Calculated properties

Task: estimate the r²SCAN+SOC + Boltzmann transport with a constant mean free path result for Mg2Ir5GaB2 (P4/mbm) (r2SCAN structure) (remark: the same calculation in r2SCAN missed its lab check).
Answer: ordinary weak-field Hall coefficient at 295 K (negative if electron-like) (field along a) 2.10 ×10⁻¹⁰ m³/C, ordinary weak-field Hall coefficient at 295 K (negative if electron-like) (field along c) 4.76 ×10⁻¹⁰ m³/C and ordinary weak-field Hall coefficient at 295 K (negative if electron-like) (averaged over directions) 2.98 ×10⁻¹⁰ m³/C

Task: estimate the LAK on r²SCAN geometries result for an O atom (bonded to 4 In; 3.00 Å from the defect) at an O vacancy holding one H (charge +1; as H on metal; the missing O was bonded to 4 In; nearest metals In at 2.1 Å, In at 2.2 Å, In at 2.3 Å, In at 2.6 Å and In at 3.5 Å) in amorphous In-Ga-Zn oxide (In:Ga:Zn = 10:1:1) (remark: such values missed their lab check; a learned potential made the glass).
Answer: quadrupole coupling C_Q of ¹⁷O 1.44 MHz